r2SCAN+rVV10 run on MFM capacitor at 0 V (ferroelectric: Pca21 Hf0.5Zr0.5O2 (111), both electrodes: Ir (111)), 6 cation planes thick, ordered alloy, fcc Ir strained to fit the film, abrupt single-domain model, polarization counted from cubic fluorite, polarized from bottom to top, with one O vacancy just above cation plane 5 from the bottom (by its place in the cubic fluorite), on a site that is threefold in the bulk, one per 45 Å², neutral cell, planes counted from the interface that the polarization points away from (remark: not checked against measurements; the vacancy moved to another sort of site, and these values are for that one) finished: DOS at the Fermi level in cation layer 1 = 0.053 per eV per cation, DOS at the Fermi level in cation layer 2 = 0.0032 per eV per cation, DOS at the Fermi level in cation layer 3 = 0.00018 per eV per cation, DOS at the Fermi level in cation layer 4 = 0.00024 per eV per cation, DOS at the Fermi level in cation layer 5 = 0.0045 per eV per cation, DOS at the Fermi level in cation layer 6 = 0.084 per eV per cation
r2SCAN+rVV10 run on a shorted capacitor of polar (Pca21) Hf0.5Zr0.5O2 (001) between N-ended TiN(111) electrodes, 8 cation planes thick, ordered alloy, rock-salt TiN strained to fit the film, abrupt single-domain model, polarization counted from cubic fluorite, with 1/2 H added for each outermost cation at its top interface, polarized away from the top interface, planes counted from the interface that the polarization points away from (remark: not checked against measurements; an electrode reconstructed) finished: DOS at the Fermi level in cation layer 1 = 0.0013 per eV per cation, DOS at the Fermi level in cation layer 2 = 5.8e-05 per eV per cation, DOS at the Fermi level in cation layer 3 = 4.1e-06 per eV per cation, DOS at the Fermi level in cation layer 4 = 8.8e-07 per eV per cation, DOS at the Fermi level in cation layer 5 = 7.4e-06 per eV per cation, DOS at the Fermi level in cation layer 6 = 8.7e-05 per eV per cation
r2SCAN+rVV10 run on wurtzite-phase Al0.67Sc0.33N(0001) layer between two platinum (111) contacts held at the same potential, 8 cation planes thick, ordered alloy with zigzag chains of the rarer cation, fcc Pt strained to fit the film, abrupt single-domain model, with Al in place of the metal of the electrode's first plane at its top interface, polarized away from the top interface, planes counted from the interface that the polarization points away from (remark: not checked against measurements; an electrode reconstructed) finished: DOS at the Fermi level in cation layer 1 = 0.0064 per eV per cation, DOS at the Fermi level in cation layer 2 = 0.0024 per eV per cation, DOS at the Fermi level in cation layer 3 = 0.00023 per eV per cation, DOS at the Fermi level in cation layer 4 = 9e-05 per eV per cation, DOS at the Fermi level in cation layer 5 = 0.00043 per eV per cation, DOS at the Fermi level in cation layer 6 = 0.00087 per eV per cation
r2SCAN+rVV10 run on a shorted capacitor of polar (Pca21) Hf0.5Zr0.5O2 (111) between Rh(111) electrodes, 6 cation planes thick, ordered alloy, fcc Rh strained to fit the film, abrupt single-domain model, polarization counted from cubic fluorite, with 1/2 O removed and 1/2 F added for each outermost cation at its top interface, polarized away from the top interface, planes counted from the interface that the polarization points away from (remark: not checked against measurements) finished: DOS at the Fermi level in cation layer 1 = 0.052 per eV per cation, DOS at the Fermi level in cation layer 2 = 0.0025 per eV per cation, DOS at the Fermi level in cation layer 3 = 0.00014 per eV per cation, DOS at the Fermi level in cation layer 4 = 0.00019 per eV per cation, DOS at the Fermi level in cation layer 5 = 0.0037 per eV per cation, DOS at the Fermi level in cation layer 6 = 0.070 per eV per cation
r2SCAN+rVV10 run on shorted FeCAP made of (001)-oriented Pca21 HfO2 and (111)-oriented, titanium-terminated TiN electrodes, 8 cation planes thick, rock-salt TiN strained to fit the film, abrupt single-domain model, polarization counted from cubic fluorite, with 1 O added for each outermost cation at its top interface, polarized toward the top interface, planes counted from the interface that the polarization points away from (remark: not checked against measurements) finished: DOS at the Fermi level in cation layer 1 = 0.24 per eV per cation, DOS at the Fermi level in cation layer 2 = 0.011 per eV per cation, DOS at the Fermi level in cation layer 3 = 0.0013 per eV per cation, DOS at the Fermi level in cation layer 4 = 0.00012 per eV per cation, DOS at the Fermi level in cation layer 5 = 8.2e-05 per eV per cation, DOS at the Fermi level in cation layer 6 = 0.00085 per eV per cation
r2SCAN+rVV10 run on ferroelectric orthorhombic (Pca2_1) HfO2(001) sandwiched between short-circuited Co-terminated CoSi2(001) electrodes, 8 cation planes thick, fluorite-type CoSi2 strained to fit the film, abrupt single-domain model, polarization counted from cubic fluorite, polarized from bottom to top, with one O moved from the film's outermost layer into the electrode at the top interface, one per 52 Å², neutral cell, planes counted from the interface that the polarization points away from (remark: not checked against measurements; the electrode is strained by up to 5.6%) finished: DOS at the Fermi level in cation layer 1 = 0.055 per eV per cation, DOS at the Fermi level in cation layer 2 = 0.0039 per eV per cation, DOS at the Fermi level in cation layer 3 = 0.00033 per eV per cation, DOS at the Fermi level in cation layer 4 = 2.7e-05 per eV per cation, DOS at the Fermi level in cation layer 5 = 5.8e-05 per eV per cation, DOS at the Fermi level in cation layer 6 = 0.00072 per eV per cation
r2SCAN+rVV10 run on a shorted capacitor of polar (Pca21) ZrO2 (001) between W(110) electrodes, 8 cation planes thick, bcc W strained to fit the film, abrupt single-domain model, polarization counted from cubic fluorite, with 1/2 O added for each outermost cation at its top interface, polarized toward the top interface, planes counted from the interface that the polarization points away from (remark: not checked against measurements) finished: DOS at the Fermi level in cation layer 1 = 0.097 per eV per cation, DOS at the Fermi level in cation layer 2 = 0.0064 per eV per cation, DOS at the Fermi level in cation layer 3 = 0.00033 per eV per cation, DOS at the Fermi level in cation layer 4 = 2.7e-05 per eV per cation, DOS at the Fermi level in cation layer 5 = 3.2e-05 per eV per cation, DOS at the Fermi level in cation layer 6 = 0.00038 per eV per cation
r2SCAN+rVV10 run on a shorted capacitor of wurtzite GaN (0001) between IrO2-ended SrIrO3(001) electrodes, 8 cation planes thick, cubic perovskite SrIrO3 strained to fit the film, single domain, planes counted from the interface that the polarization points away from (remark: not checked against measurements; an electrode reconstructed; an interface reacted) finished: DOS at the Fermi level in cation layer 1 = 0.047 per eV per cation, DOS at the Fermi level in cation layer 2 = 0.0096 per eV per cation, DOS at the Fermi level in cation layer 3 = 0.0019 per eV per cation, DOS at the Fermi level in cation layer 4 = 0.00042 per eV per cation, DOS at the Fermi level in cation layer 5 = 0.00027 per eV per cation, DOS at the Fermi level in cation layer 6 = 0.0011 per eV per cation
r2SCAN+rVV10 run on zero-bias MIM junction of FE Hf0.5Zr0.5O2(001) (Pca2_1) with W(110) on both sides, 8 cation planes thick, ordered alloy, bcc W strained to fit the film, abrupt single-domain model, polarization counted from cubic fluorite, with Ta in place of the metal of the electrode's first plane at its top interface, polarized toward the top interface, planes counted from the interface that the polarization points away from (remark: not checked against measurements) finished: DOS at the Fermi level in cation layer 1 = 0.11 per eV per cation, DOS at the Fermi level in cation layer 2 = 0.0071 per eV per cation, DOS at the Fermi level in cation layer 3 = 0.00039 per eV per cation, DOS at the Fermi level in cation layer 4 = 3.3e-05 per eV per cation, DOS at the Fermi level in cation layer 5 = 8.7e-05 per eV per cation, DOS at the Fermi level in cation layer 6 = 0.0013 per eV per cation
r2SCAN+rVV10 run on shorted capacitor of tetragonal (P42/nmc) ZrO2 (100) between RuAl(110) electrodes, 8 cation planes thick, clamped to the polar phase's lattice, pseudocubic indices, fourfold axis in the plane along the polar phase's long axis, CsCl-type RuAl strained to fit the film, abrupt single-domain model, planes counted from an interface, mean of both sides (remark: not checked against measurements) finished: DOS at the Fermi level in cation layer 1 = 0.080 per eV per cation, DOS at the Fermi level in cation layer 2 = 0.0050 per eV per cation, DOS at the Fermi level in cation layer 3 = 0.00032 per eV per cation, DOS at the Fermi level in cation layer 4 = 3.05e-05 per eV per cation
r2SCAN+rVV10 run on zero-bias MIM junction of FE HfO2(001) (Pca2_1) with W(110) on both sides, 8 cation planes thick, bcc W strained to fit the film, abrupt single-domain model, polarization counted from cubic fluorite, with 1 O added for each outermost cation at its top interface, polarized away from the top interface, planes counted from the interface that the polarization points away from (remark: not checked against measurements) finished: DOS at the Fermi level in cation layer 1 = 0.028 per eV per cation, DOS at the Fermi level in cation layer 2 = 0.0016 per eV per cation, DOS at the Fermi level in cation layer 3 = 0.00013 per eV per cation, DOS at the Fermi level in cation layer 4 = 8.4e-06 per eV per cation, DOS at the Fermi level in cation layer 5 = 5.2e-05 per eV per cation, DOS at the Fermi level in cation layer 6 = 0.00065 per eV per cation
r2SCAN+rVV10 run on (001)-oriented ferroelectric KNbO3 film (P4mm) sandwiched between short-circuited rhodium-terminated RhAl(001) electrodes, 16 cation planes thick, ending in NbO2 below and KO above, CsCl-type RhAl strained to fit the film, abrupt single-domain model, polarized toward the top interface, reached by spontaneous reversal from the opposite polarity, planes counted from the interface that the polarization points away from (remark: not checked against measurements; the electrode is strained by up to 5.6%) finished: DOS at the Fermi level in cation layer 1 = 0.25 per eV per cation, DOS at the Fermi level in cation layer 2 = 0.0055 per eV per cation, DOS at the Fermi level in cation layer 3 = 0.020 per eV per cation, DOS at the Fermi level in cation layer 4 = 0.00037 per eV per cation, DOS at the Fermi level in cation layer 5 = 0.0025 per eV per cation, DOS at the Fermi level in cation layer 6 = 4.6e-05 per eV per cation